First-principles data

Task: estimate the PBEsol result for SiO2: α-quartz with 1 O, 1 P and 3 H added, and 1 Si removed, in charge state +1, structure a1b871.
Answer: energy from the start -1.54 eV

Q: What does PBEsol give for Si: silicon with 2 B and 1 N added, and 2 Si removed, in charge state −1, structure 55c22f?
A: The energy from the start is -0.03 eV.

Q: What does PBEsol give for MgO: MgO with 2 B and 1 C added, and 1 Mg removed, in charge state −2, structure d4982d?
A: The energy from the start is -2.06 eV.

Task: estimate the PBEsol result for TiN: the TiN(001) surface with 2 O and 1 H added, and 1 N removed, structure 9b306c.
Answer: energy from the start -0.40 eV

Task: estimate the PBEsol result for SiC: 4H-SiC with 2 Al, 1 C and 1 N added, and 2 Si removed, in charge state −2, structure 7d1283.
Answer: energy from the start -0.60 eV

Q: What does PBEsol give for HfO2: polar orthorhombic HfO2 with 1 O, 1 Zr and 1 H added, and 1 Hf removed, in charge state −2, structure b3cae8?
A: The energy from the start is 0.01 eV.

Q: What does PBEsol give for GaN: the GaN(10−10) surface with 2 N and 4 H added, structure a7fa19?
A: The energy from the start is -7.07 eV.

Q: What does PBEsol give for MoS2: monolayer MoS2 with 3 H added and 1 S removed, structure 970cc3?
A: The energy from the start is -0.60 eV.

Task: estimate the PBEsol result for ZrO2: monoclinic ZrO2 with 2 N and 3 H added, in charge state +1, structure 5dbeae.
Answer: energy from the start -1.79 eV

Task: estimate the PBEsol result for Ge: germanium with 1 B and 1 N added, and 3 Ge removed, in charge state −1, structure 6f4ee4.
Answer: energy from the start 0.24 eV

Q: What does PBEsol give for Cu: the Cu(111) surface with 2 C and 2 O added, and 1 Cu removed, structure 8c2114?
A: The energy from the start is -2.10 eV.

Task: estimate the PBEsol result for h-BN monolayer with 1 B and 1 N removed and 2 C and 1 Si added (configuration 903585).
Answer: energy from the start 1.36 eV

Task: estimate the PBEsol result for In2O3: In2O3 with 3 O and 1 H added, in charge state −1, structure a420af.
Answer: energy from the start 1.04 eV

Q: What does PBEsol give for Ru: the Ru(0001) surface with 3 C and 1 O added, structure 7f8ed9?
A: The energy from the start is -0.31 eV.

Q: What does PBEsol give for MoTe2: monolayer MoTe2 with 1 N, 1 O and 1 H added, and 1 Mo removed, structure b692fe?
A: The energy from the start is -2.65 eV.

Task: estimate the PBEsol result for Al2O3: the α-Al2O3(0001) surface with 1 Cl, 1 F and 2 H added, and 1 O removed, structure 48389f.
Answer: energy from the start -0.82 eV